Simulation summary

compound & space group & functional & computed smallest direct gap [eV] & measured \\
\hline
wurtzite aluminum antimonide & P6$_3$mc & HSE06@PBE & 1.514 & AlSb (zincblende, F-43m): smallest direct gap = 2.3 eV (295 K, critical point E0, electroreflectance) \\